Relaxed structures from a DFT study of interstitial H near the interface of SiO2 on Ge(001)

They can include metastable forms and reference structures, such as a clean host or a free molecule. Learned potentials proposed many of the starting structures, and made any amorphous part.

A periodic cell (Ge96H5O71Si30, charge +1), relaxed in r2SCAN:
202
Lattice="11.3532 0 0 0 11.3532 0 -0.0758 -0.4005 28.642" pbc="T T T"
O 11.327 5.709 0.363
O 5.645 11.214 0.363
Ge 9.821 10.137 0.596
Ge 6.921 6.871 0.79
Ge 10.262 4.385 0.864
Ge 6.694 1.121 1.031
Ge 3.627 3.706 1.018
Ge 4.503 10.047 1.028
Ge 2 1.851 1.079
Ge 1.13 6.805 1.135
Ge 8.423 5.473 2.135
Ge 11.17 8.613 2.111
Ge 0.047 2.743 2.27
Ge 5.437 2.732 2.327
Ge 5.639 8.336 2.304
Ge 8.434 11.273 2.254
Ge 2.697 5.47 2.42
Ge 2.853 11.3 2.353
Ge 9.799 7.073 3.523
Ge 9.903 1.326 3.634
Ge 6.989 4.125 3.616
Ge 1.326 9.848 3.63
Ge 4.178 6.944 3.702
Ge 7.083 9.784 3.7
Ge 4.213 1.283 3.864
Ge 1.306 4.109 3.865
Ge 8.392 2.683 5.024
Ge 11.245 5.704 5.027
Ge 5.628 5.548 5.106
Ge 2.743 8.402 5.07
Ge 8.468 8.376 5.118
Ge 11.287 11.244 5.096
Ge 2.774 2.709 5.239
Ge 5.663 11.188 5.162
Ge 9.6 4.406 6.277
Ge 1.34 7.005 6.544
Ge 7.016 6.986 6.532
Ge 4.193 9.77 6.528
Ge 9.896 9.797 6.528
Ge 1.403 1.208 6.57
Ge 7.062 1.282 6.563
Ge 4.232 4.139 6.573
H 10.687 3.485 7.132
Ge 2.789 5.566 7.944
Ge 5.634 2.701 7.982
Ge 8.394 5.605 8.013
Ge 5.602 8.374 7.95
Ge 11.302 8.411 7.989
Ge 2.812 11.169 7.988
Ge 8.473 11.198 7.951
Ge 0.164 2.506 8.204
Ge 4.215 1.264 9.396
Ge 9.84 1.253 9.418
Ge 7.04 4.116 9.414
Ge 4.205 6.967 9.388
Ge 9.888 6.977 9.413
Ge 1.367 9.808 9.427
Ge 7.026 9.787 9.368
Ge 1.44 4.166 9.458
Ge 11.302 -0.103 10.836
Ge 8.467 2.7 10.821
Ge 5.618 5.543 10.815
Ge 11.305 5.548 10.837
Ge 2.809 8.39 10.806
Ge 8.435 8.396 10.817
Ge 5.627 11.192 10.81
Ge 2.823 2.676 10.852
Ge 7.056 1.25 12.213
Ge 4.245 4.101 12.247
Ge 9.909 4.077 12.237
Ge 1.399 6.992 12.213
Ge 7.012 6.977 12.249
Ge 9.829 9.867 12.216
Ge 1.365 1.29 12.289
Ge 4.205 9.796 12.262
Ge 11.314 8.492 13.529
Ge 5.673 2.645 13.635
Ge 2.815 5.534 13.61
Ge 8.458 5.508 13.575
Ge 2.765 -0.167 13.696
Ge 8.419 -0.116 13.724
Ge 11.303 2.688 13.739
Ge 5.585 8.379 13.719
Ge 9.928 6.989 14.822
Ge 7.101 4.066 15.023
Ge 4.195 1.275 15.057
Ge 1.351 4.221 15.082
Ge 4.148 6.954 15.128
Ge 1.358 9.762 15.137
Ge 9.854 1.274 15.187
Ge 6.985 9.794 15.163
Ge 0.381 6.184 16.22
Ge 3.055 3.011 16.317
Ge 5.503 5.307 16.348
Ge 8.708 8.463 16.283
Ge 2.242 7.851 16.38
Ge 5.543 -0.108 16.547
Ge 8.809 3.069 16.464
Ge 11.028 10.919 16.528
H 9.896 4.129 16.623
O 9.991 9.527 16.832
O 4.23 4.206 16.904
O 6.644 1.002 17.371
O 2.442 2.328 17.838
O 6.496 5.687 17.778
O 10.845 6.048 17.759
O 8.283 7.67 17.788
H 2.535 8.182 17.84
O 4.596 10.434 17.83
O 5.705 8.089 18.119
O 11.296 0.005 18.227
O 8.375 2.719 18.151
Si 6.945 7.09 18.465
Si 7.037 1.945 18.633
O 1.254 4.503 18.721
Si 5.171 9.38 18.932
O 5.865 2.984 18.984
Si 2.204 3.269 19.132
Si 0.136 5.577 19.168
O 8.949 10.609 19.33
Si 10.552 10.741 19.539
O 3.554 3.93 19.687
O 6.416 9.993 19.731
O 0.813 6.864 19.88
O 11.059 9.246 19.874
O 7.261 1.103 19.985
O 4.052 8.884 19.965
Si 5.07 3.746 20.144
O 10.379 4.889 20.098
O 7.269 7.023 20.067
Si 7.635 10.906 20.216
O 1.576 2.41 20.346
O 5.596 5.225 20.437
O 10.854 0.361 20.793
Si 0.493 8.183 20.765
Si 6.875 5.871 21.149
O 9.546 2.614 21.217
Si 9.563 4.229 21.319
O 8.055 4.781 21.27
O 1.854 8.882 21.3
Si 3.393 8.397 21.352
O 3.366 6.772 21.473
O 5.139 2.992 21.575
O 1.666 4.552 21.837
O 7.876 10.635 21.782
Si 10.443 1.446 21.911
Si 1.61 2.905 21.895
O 11.051 7.678 22.09
Si 2.662 5.695 22.47
O 0.361 2.174 22.588
O 6.465 6.369 22.646
O 4.181 9.082 22.589
O 2.892 2.43 22.737
O 10.298 4.612 22.716
Si 4.257 3.279 22.906
O 9.666 0.675 23.104
Si 8.18 0.062 23.168
O 3.864 4.839 23.154
O 7.167 1.301 23.386
O 1.759 6.586 23.48
O 4.851 0.146 23.558
Si 0.353 7.407 23.554
Si 4.338 10.01 23.907
O 8.315 5.345 24.143
Si 5.791 1.277 24.224
O 5.093 2.728 24.153
Si 9.904 5.157 24.178
Si 7.043 6.311 24.168
O 0.604 8.848 24.231
O 10.669 6.553 24.443
O 7.955 10.366 24.375
O 7.516 7.8 24.545
O 2.893 10.185 24.595
O 5.47 9.386 24.897
Si 7.069 9.237 25.114
Si 1.615 9.504 25.288
O 10.221 4.147 25.407
O 6.113 5.717 25.38
O 6.089 1.009 25.802
O 8.29 2.455 26.052
O 2.184 8.322 26.243
O 0.789 10.583 26.184
Si 9.195 3.698 26.576
H 9.617 7.891 26.623
O 7.472 9.269 26.697
Si 6.875 2.058 26.751
Si 6.526 4.981 26.783
O 6.006 3.442 26.866
O 8.159 4.923 26.941
Si 8.63 8.501 27.538
Si 2.433 8.364 27.829
Si 0.807 10.869 27.779
O 9.939 3.238 27.931
O 1.68 0.85 28.054
O 5.925 5.775 28.076
O 7.228 1.463 28.201
H 3.899 3.667 28.227
O 3.939 8.823 28.18
O 2.084 6.922 28.437
O 10.745 -0.292 28.539
O 1.45 9.518 28.468
O 8.055 7.45 28.608

A periodic cell (Ge96H5O71Si30, charge +1), relaxed in r2SCAN:
202
Lattice="11.3532 0 0 0 11.3532 0 -0.0758 -0.4005 28.642" pbc="T T T"
O 11.322 5.704 0.358
O 5.647 11.21 0.357
Ge 9.819 10.126 0.594
Ge 6.91 6.86 0.776
Ge 10.261 4.378 0.862
Ge 6.695 1.116 1.031
Ge 3.65 3.702 1.021
Ge 4.503 10.043 1.019
Ge 2 1.863 1.061
Ge 1.127 6.801 1.126
Ge 8.4 5.451 2.12
Ge 11.156 8.589 2.116
Ge 0.051 2.74 2.272
Ge 5.455 2.727 2.346
Ge 5.643 8.334 2.295
Ge 2.858 11.314 2.328
Ge 8.438 11.272 2.251
Ge 2.7 5.471 2.404
Ge 9.765 7.037 3.517
Ge 9.892 1.33 3.637
Ge 7.016 4.108 3.648
Ge 1.314 9.876 3.59
Ge 4.186 6.93 3.688
Ge 7.083 9.78 3.694
Ge 4.213 1.276 3.862
Ge 1.324 4.117 3.857
Ge 11.137 5.589 5.022
Ge 2.777 8.462 5.002
Ge 8.453 2.711 5.079
Ge 5.642 5.549 5.109
Ge 8.464 8.368 5.113
Ge 11.292 11.256 5.085
Ge 2.759 2.689 5.234
Ge 5.665 11.184 5.159
Ge 1.098 7.224 6.281
Ge 7.092 1.263 6.545
Ge 9.824 4.162 6.529
Ge 7.044 6.961 6.537
Ge 4.18 9.793 6.537
Ge 9.875 9.821 6.514
Ge 1.333 1.266 6.582
Ge 4.294 4.064 6.552
H 2.057 6.172 7.147
Ge 11.271 2.729 7.93
Ge 5.619 8.372 7.93
Ge 5.681 2.655 7.99
Ge 8.433 5.549 7.98
Ge 11.251 8.445 8.014
Ge 2.772 11.209 7.97
Ge 8.48 11.21 7.966
Ge 3.018 5.315 8.209
Ge 4.211 1.253 9.392
Ge 9.887 1.303 9.362
Ge 7.058 4.115 9.413
Ge 9.864 6.947 9.41
Ge 4.265 7.003 9.441
Ge 1.375 9.819 9.42
Ge 7.031 9.784 9.365
Ge 1.331 4.054 9.451
Ge 11.292 -0.085 10.804
Ge 2.796 2.643 10.846
Ge 8.479 2.679 10.803
Ge 5.645 5.524 10.841
Ge 11.307 5.543 10.834
Ge 2.797 8.393 10.816
Ge 8.436 8.39 10.815
Ge 5.624 11.183 10.806
Ge 7.059 1.245 12.202
Ge 4.223 4.085 12.232
Ge 9.906 4.066 12.229
Ge 1.396 6.981 12.214
Ge 9.834 9.876 12.195
Ge 1.359 1.261 12.296
Ge 7.031 6.972 12.265
Ge 4.209 9.791 12.265
Ge 11.31 8.493 13.517
Ge 5.665 2.635 13.62
Ge 2.815 5.526 13.608
Ge 8.469 5.494 13.583
Ge 2.765 -0.182 13.703
Ge 8.419 -0.122 13.715
Ge 11.304 2.68 13.732
Ge 5.588 8.37 13.72
Ge 9.937 6.984 14.818
Ge 7.094 4.051 15.014
Ge 4.198 1.265 15.055
Ge 1.352 4.209 15.079
Ge 4.151 6.945 15.127
Ge 1.356 9.748 15.138
Ge 9.854 1.267 15.181
Ge 6.991 9.787 15.158
Ge 0.386 6.173 16.217
Ge 3.058 3.001 16.314
Ge 5.505 5.296 16.343
Ge 8.714 8.456 16.277
Ge 2.244 7.839 16.38
Ge 5.547 -0.118 16.545
Ge 8.804 3.058 16.457
Ge 11.028 10.914 16.525
H 9.884 4.127 16.61
O 9.99 9.524 16.832
O 4.231 4.198 16.902
O 6.649 0.992 17.369
O 2.444 2.318 17.835
O 6.502 5.677 17.77
O 10.847 6.038 17.754
O 8.289 7.66 17.78
H 2.538 8.17 17.839
O 4.601 10.423 17.827
O 8.375 2.712 18.147
O 5.713 8.08 18.116
O 11.294 0.001 18.226
Si 6.953 7.079 18.457
Si 7.039 1.936 18.631
O 1.253 4.491 18.718
Si 5.176 9.37 18.929
O 5.865 2.973 18.98
Si 2.205 3.259 19.129
Si 0.137 5.567 19.163
O 8.95 10.599 19.332
Si 10.554 10.732 19.537
O 3.554 3.921 19.685
O 6.416 9.984 19.734
O 0.815 6.854 19.876
O 11.063 9.235 19.864
O 7.263 1.095 19.983
O 4.055 8.869 19.959
Si 5.071 3.74 20.139
O 10.378 4.882 20.095
O 7.28 7.01 20.058
Si 7.636 10.898 20.217
O 1.577 2.399 20.343
O 5.598 5.22 20.425
O 10.857 0.346 20.795
Si 0.495 8.174 20.758
Si 6.879 5.86 21.14
O 9.552 2.603 21.212
Si 9.564 4.218 21.314
O 8.054 4.764 21.265
Si 3.395 8.388 21.348
O 1.856 8.873 21.293
O 3.367 6.764 21.471
O 5.144 2.99 21.573
O 1.667 4.543 21.834
O 7.876 10.628 21.784
Si 10.446 1.435 21.909
Si 1.613 2.895 21.891
O 11.052 7.67 22.083
Si 2.662 5.686 22.467
O 0.365 2.163 22.586
O 6.466 6.362 22.634
O 4.182 9.078 22.583
O 2.897 2.421 22.732
O 10.298 4.601 22.712
Si 4.259 3.273 22.903
O 9.668 0.668 23.104
Si 8.181 0.055 23.168
O 3.864 4.832 23.153
O 7.17 1.296 23.387
O 1.758 6.578 23.476
Si 0.353 7.401 23.548
O 4.853 0.14 23.553
Si 4.337 10.004 23.902
O 5.095 2.721 24.15
O 8.315 5.339 24.136
Si 5.792 1.27 24.222
Si 9.903 5.149 24.173
Si 7.043 6.306 24.156
O 0.603 8.842 24.224
O 10.668 6.546 24.437
O 7.954 10.361 24.377
O 7.514 7.795 24.534
O 2.891 10.182 24.587
O 5.468 9.38 24.893
Si 7.068 9.229 25.111
Si 1.613 9.501 25.28
O 10.218 4.141 25.404
O 6.11 5.711 25.365
O 6.086 1.002 25.801
O 8.286 2.45 26.05
O 2.184 8.32 26.235
O 0.785 10.577 26.178
Si 9.191 3.693 26.572
H 9.616 7.879 26.62
Si 6.87 2.055 26.749
O 7.469 9.253 26.694
Si 6.521 4.978 26.769
O 6 3.439 26.856
O 8.153 4.918 26.933
Si 8.628 8.487 27.535
Si 2.434 8.362 27.821
Si 0.805 10.867 27.772
O 9.936 3.234 27.928
O 1.671 0.854 28.041
O 5.915 5.778 28.056
O 7.22 1.467 28.202
H 3.933 3.67 28.235
O 3.941 8.815 28.173
O 2.076 6.922 28.427
O 10.744 -0.304 28.538
O 1.456 9.52 28.462
O 8.057 7.436 28.608

A periodic cell (Ge96H5O71Si30, charge +1), relaxed in r2SCAN:
202
Lattice="11.3532 0 0 0 11.3532 0 -0.0758 -0.4005 28.642" pbc="T T T"
O 11.343 5.667 0.35
O 5.64 11.2 0.351
Ge 9.823 10.106 0.605
Ge 6.929 6.855 0.793
Ge 10.264 4.36 0.861
Ge 6.691 1.102 1.025
Ge 3.634 3.686 1.018
Ge 4.504 10.031 1.024
Ge 1.998 1.837 1.079
Ge 1.133 6.777 1.12
Ge 8.43 5.454 2.14
Ge 11.162 8.56 2.116
Ge 8.429 11.252 2.248
Ge 0.046 2.722 2.272
Ge 5.445 2.716 2.329
Ge 5.644 8.323 2.302
Ge 2.854 11.283 2.348
Ge 2.707 5.46 2.41
Ge 9.888 1.308 3.628
Ge 7.001 4.102 3.62
Ge 9.816 7.014 3.562
Ge 1.33 9.808 3.603
Ge 4.187 6.929 3.701
Ge 7.089 9.763 3.702
Ge 4.219 1.262 3.861
Ge 1.316 4.103 3.852
Ge 8.414 2.69 5.038
Ge 11.283 11.201 5.049
Ge 5.64 5.533 5.101
Ge 11.231 5.612 5.086
Ge 8.474 8.349 5.116
Ge 2.744 8.387 5.064
Ge 2.772 2.698 5.218
Ge 5.662 11.17 5.16
Ge 9.765 4.189 6.448
Ge 1.357 1.209 6.513
Ge 7.064 1.273 6.543
Ge 1.327 6.995 6.528
Ge 7.038 6.957 6.538
Ge 4.173 9.778 6.528
Ge 9.892 9.786 6.519
Ge 4.237 4.123 6.563
Ge 11.025 2.501 7.695
Ge 2.841 5.621 7.915
Ge 5.614 8.377 7.934
Ge 8.453 11.18 7.943
Ge 5.648 2.7 7.975
Ge 8.436 5.555 7.987
Ge 11.302 8.407 7.984
Ge 2.771 11.199 7.977
H 0.622 3.442 8.679
Ge 9.824 1.249 9.39
Ge 4.211 1.273 9.375
Ge 7.044 4.131 9.407
Ge 4.233 6.997 9.399
Ge 9.875 6.977 9.399
Ge 1.363 9.813 9.418
Ge 7.017 9.784 9.368
Ge 1.619 4.375 9.623
Ge 5.621 -0.148 10.801
Ge 11.305 -0.078 10.806
Ge 8.466 2.705 10.802
Ge 5.631 5.555 10.817
Ge 2.814 8.412 10.806
Ge 8.44 8.405 10.813
Ge 2.856 2.672 10.879
Ge 11.294 5.615 10.889
Ge 7.058 1.262 12.206
Ge 9.913 4.075 12.235
Ge 1.414 7.04 12.249
Ge 9.836 9.895 12.199
Ge 1.357 1.302 12.289
Ge 4.267 4.121 12.266
Ge 7.022 6.989 12.252
Ge 4.212 9.811 12.264
Ge 11.313 8.535 13.544
Ge 5.69 2.656 13.646
Ge 8.469 5.518 13.574
Ge 2.826 5.554 13.621
Ge 2.769 -0.151 13.693
Ge 8.42 -0.105 13.716
Ge 11.307 2.701 13.746
Ge 5.593 8.392 13.721
Ge 9.936 7.005 14.82
Ge 7.115 4.079 15.031
Ge 4.202 1.287 15.058
Ge 1.358 4.236 15.086
Ge 4.159 6.972 15.14
Ge 9.852 1.283 15.188
Ge 1.366 9.789 15.151
Ge 6.994 9.807 15.164
Ge 0.386 6.2 16.221
Ge 3.063 3.023 16.318
Ge 8.714 8.474 16.288
Ge 5.513 5.319 16.353
Ge 2.247 7.87 16.386
Ge 5.546 -0.101 16.549
Ge 8.818 3.079 16.473
Ge 11.03 10.935 16.536
H 9.91 4.133 16.634
O 10.008 9.529 16.83
O 4.239 4.219 16.906
O 6.648 1.01 17.372
O 2.446 2.337 17.836
O 6.51 5.696 17.781
O 10.848 6.056 17.758
O 8.288 7.688 17.796
H 2.536 8.197 17.847
O 4.6 10.439 17.83
O 5.708 8.094 18.124
O 11.293 0.016 18.236
O 8.381 2.723 18.157
Si 6.952 7.1 18.471
Si 7.04 1.951 18.636
O 1.259 4.511 18.718
Si 5.171 9.386 18.935
O 5.87 2.992 18.983
Si 2.205 3.275 19.131
Si 0.138 5.582 19.167
O 8.946 10.612 19.33
Si 10.549 10.745 19.545
O 3.555 3.93 19.69
O 6.412 9.999 19.738
O 0.812 6.869 19.881
O 11.057 9.249 19.877
O 7.261 1.108 19.987
O 4.049 8.889 19.966
Si 5.073 3.753 20.145
O 10.381 4.889 20.095
O 7.273 7.031 20.073
Si 7.635 10.911 20.22
O 1.57 2.414 20.34
O 5.598 5.233 20.434
O 10.848 0.36 20.802
Si 0.491 8.186 20.768
O 9.546 2.617 21.218
Si 6.876 5.875 21.152
Si 9.564 4.232 21.318
O 8.057 4.785 21.267
O 1.853 8.884 21.302
Si 3.391 8.399 21.353
O 3.364 6.774 21.47
O 5.147 2.999 21.576
O 1.666 4.554 21.833
O 7.882 10.638 21.784
Si 10.44 1.45 21.916
Si 1.609 2.907 21.89
O 11.049 7.676 22.091
Si 2.661 5.696 22.468
O 0.362 2.177 22.588
O 6.463 6.367 22.649
O 4.18 9.08 22.591
O 2.895 2.429 22.726
O 10.298 4.614 22.715
Si 4.257 3.28 22.904
O 9.664 0.683 23.112
Si 8.179 0.064 23.172
O 3.863 4.839 23.152
O 7.162 1.3 23.386
O 1.758 6.585 23.478
O 4.847 0.144 23.553
Si 0.352 7.404 23.555
Si 4.335 10.009 23.909
O 8.315 5.344 24.144
Si 5.785 1.274 24.223
O 5.088 2.725 24.152
Si 9.903 5.153 24.18
Si 7.042 6.309 24.172
O 0.603 8.845 24.23
O 10.67 6.548 24.446
O 7.953 10.365 24.376
O 7.512 7.799 24.547
O 2.889 10.186 24.595
O 5.469 9.388 24.899
Si 7.068 9.237 25.118
Si 1.614 9.499 25.289
O 10.218 4.137 25.405
O 6.114 5.713 25.385
O 6.082 1.001 25.8
O 8.285 2.444 26.046
O 2.191 8.315 26.236
O 0.783 10.569 26.19
Si 9.193 3.683 26.573
H 9.617 7.885 26.613
Si 6.872 2.048 26.749
O 7.475 9.267 26.699
Si 6.526 4.971 26.785
O 6.003 3.432 26.862
O 8.158 4.91 26.939
Si 8.632 8.488 27.535
Si 2.436 8.345 27.823
Si 0.807 10.851 27.785
O 9.932 3.215 27.927
O 1.677 0.834 28.055
O 5.927 5.757 28.084
O 7.224 1.451 28.197
H 3.909 3.642 28.226
O 3.942 8.795 28.182
O 2.075 6.901 28.417
O 1.456 9.499 28.467
O 10.749 -0.319 28.556
O 8.056 7.428 28.594

A periodic cell (Ge96H5O71Si30, net moment 1 μB), relaxed in r2SCAN:
202
Lattice="11.3532 0 0 0 11.3532 0 -0.0758 -0.4005 28.642" pbc="T T T"
O 11.33 5.71 0.39
O 5.646 11.209 0.375
Ge 9.83 10.146 0.602
Ge 6.92 6.861 0.79
Ge 10.272 4.381 0.886
Ge 3.687 3.674 0.996
Ge 6.699 1.106 1.06
Ge 2.018 1.851 1.064
Ge 4.506 10.042 1.05
Ge 1.145 6.803 1.158
Ge 8.418 5.458 2.145
Ge 11.173 8.628 2.104
Ge 0.061 2.73 2.273
Ge 5.656 8.332 2.316
Ge 8.447 11.267 2.27
Ge 5.465 2.719 2.368
Ge 2.757 5.453 2.374
Ge 2.853 11.303 2.36
Ge 9.773 7.107 3.494
Ge 1.331 9.848 3.639
Ge 9.906 1.323 3.655
Ge 7.019 4.116 3.666
Ge 4.192 6.939 3.707
Ge 7.093 9.774 3.724
Ge 1.373 4.094 3.827
Ge 4.214 1.271 3.886
Ge 0.231 6.003 4.718
Ge 8.421 2.676 5.078
Ge 5.632 5.542 5.122
Ge 2.781 8.431 5.073
Ge 8.476 8.367 5.147
Ge 11.299 11.246 5.106
Ge 5.67 11.187 5.173
Ge 2.776 2.694 5.257
H 10.527 5.051 5.823
Ge 4.198 9.798 6.548
Ge 9.895 9.808 6.541
Ge 1.333 1.269 6.597
Ge 7.06 1.271 6.57
Ge 4.226 4.137 6.587
Ge 7.036 6.953 6.553
Ge 1.398 7.06 6.566
Ge 9.68 3.994 6.709
Ge 5.629 2.698 7.994
Ge 11.285 2.689 8.005
Ge 2.774 5.554 7.964
Ge 8.382 5.55 8.048
Ge 5.606 8.366 7.952
Ge 11.286 8.408 8
Ge 2.769 11.204 7.981
Ge 8.474 11.207 7.976
Ge 4.189 1.27 9.397
Ge 9.871 1.28 9.401
Ge 1.358 4.131 9.399
Ge 4.196 6.964 9.391
Ge 9.863 6.963 9.419
Ge 1.351 9.818 9.43
Ge 7.019 9.786 9.372
Ge 7.003 4.117 9.457
Ge 11.283 -0.093 10.831
Ge 2.771 2.686 10.819
Ge 8.46 2.684 10.814
Ge 5.583 5.544 10.84
Ge 11.299 5.542 10.825
Ge 2.796 8.394 10.799
Ge 8.422 8.395 10.821
Ge 5.608 11.194 10.805
Ge 7.042 1.248 12.209
Ge 4.195 4.093 12.24
Ge 9.894 4.076 12.229
Ge 1.385 6.989 12.203
Ge 9.819 9.871 12.21
Ge 1.351 1.291 12.285
Ge 6.999 6.976 12.255
Ge 4.191 9.795 12.258
Ge 11.299 8.489 13.519
Ge 5.647 2.645 13.618
Ge 2.792 5.534 13.612
Ge 8.448 5.506 13.573
Ge 2.75 -0.165 13.691
Ge 8.405 -0.12 13.72
Ge 11.29 2.69 13.732
Ge 5.571 8.379 13.716
Ge 9.924 6.984 14.819
Ge 7.079 4.062 15.01
Ge 4.185 1.271 15.054
Ge 1.332 4.219 15.086
Ge 4.132 6.954 15.124
Ge 1.344 9.757 15.128
Ge 9.842 1.274 15.18
Ge 6.974 9.789 15.159
Ge 0.37 6.182 16.224
Ge 3.046 3.01 16.309
Ge 5.488 5.305 16.341
Ge 8.701 8.46 16.273
Ge 2.229 7.852 16.379
Ge 5.537 -0.11 16.544
Ge 8.79 3.067 16.45
Ge 11.015 10.915 16.52
H 9.869 4.138 16.607
O 9.966 9.536 16.846
O 4.222 4.201 16.909
O 6.646 0.986 17.382
O 2.442 2.325 17.84
O 6.475 5.683 17.782
O 10.842 6.053 17.774
O 8.279 7.656 17.779
H 2.522 8.189 17.838
O 4.593 10.437 17.838
O 8.369 2.723 18.147
O 5.709 8.094 18.126
O 11.288 -0.004 18.227
Si 6.942 7.082 18.458
Si 7.04 1.939 18.632
O 1.25 4.495 18.733
Si 5.169 9.383 18.934
O 5.861 2.97 18.988
Si 2.206 3.263 19.131
Si 0.137 5.575 19.173
O 8.944 10.589 19.344
Si 10.55 10.73 19.537
O 3.553 3.928 19.693
O 6.403 9.999 19.75
O 0.822 6.856 19.893
O 11.064 9.238 19.881
O 7.276 1.104 19.988
O 4.049 8.878 19.966
Si 5.069 3.738 20.145
O 10.381 4.892 20.11
O 7.271 7.013 20.062
Si 7.632 10.904 20.224
O 1.585 2.4 20.348
O 5.599 5.213 20.446
O 10.851 0.351 20.793
Si 0.497 8.176 20.772
Si 6.879 5.866 21.149
O 9.551 2.61 21.218
Si 9.567 4.225 21.325
O 8.058 4.774 21.278
O 1.858 8.875 21.311
Si 3.398 8.392 21.354
O 3.371 6.767 21.477
O 5.137 2.979 21.576
O 1.67 4.543 21.84
O 7.871 10.635 21.792
Si 10.445 1.438 21.909
Si 1.614 2.896 21.895
O 11.054 7.67 22.097
Si 2.667 5.686 22.471
O 0.366 2.163 22.587
O 6.471 6.372 22.643
O 4.192 9.078 22.587
O 2.893 2.421 22.744
O 10.303 4.601 22.723
Si 4.259 3.269 22.909
O 9.671 0.67 23.106
Si 8.182 0.06 23.175
O 3.869 4.83 23.154
O 7.176 1.305 23.396
O 1.764 6.574 23.482
O 4.865 0.142 23.559
Si 0.36 7.398 23.56
Si 4.346 10.006 23.906
O 8.321 5.346 24.137
Si 5.799 1.273 24.234
O 5.095 2.721 24.156
Si 9.908 5.148 24.185
Si 7.049 6.313 24.166
O 0.616 8.838 24.232
O 10.678 6.542 24.448
O 7.957 10.366 24.382
O 7.523 7.801 24.543
O 2.898 10.186 24.581
O 5.475 9.38 24.897
Si 7.074 9.234 25.124
Si 1.625 9.504 25.288
O 10.22 4.133 25.409
O 6.117 5.716 25.371
O 6.095 1.003 25.81
O 8.3 2.439 26.072
O 2.207 8.331 26.242
O 0.793 10.586 26.169
Si 9.2 3.689 26.588
H 9.621 7.913 26.627
O 7.47 9.266 26.703
Si 6.879 2.051 26.767
O 6.013 3.439 26.847
Si 6.529 4.98 26.777
O 8.161 4.918 26.929
Si 8.634 8.507 27.554
Si 2.433 8.367 27.835
Si 0.805 10.877 27.766
O 9.95 3.246 27.941
O 1.687 0.851 28.034
O 5.925 5.773 28.063
O 7.21 1.467 28.221
H 3.987 3.565 28.195
O 3.937 8.815 28.201
O 2.057 6.927 28.424
O 10.734 -0.284 28.503
O 1.448 9.528 28.455
O 8.059 7.428 28.593
